Simulation summary

TiNb2Mo3 (#35)
functional: PET-MAD-S 1.6 (machine-learned potential)
remark: without LO-TO splitting
highest-frequency Γ mode without LO–TO splitting: 223 cm^-1

W2Ga2Al7 (C2/m)
functional: PBEsol
remark: without LO-TO splitting
highest-frequency Γ mode without LO–TO splitting: 384 cm^-1

ZrNi2Si (#194)
functional: PBEsol
remark: without LO-TO splitting
highest-frequency Γ mode without LO–TO splitting: 363 cm^-1

NiAg8 (I4/mmm)
functional: EAM (force field)
remark: without LO-TO splitting
highest-frequency Γ mode without LO–TO splitting: 165 cm^-1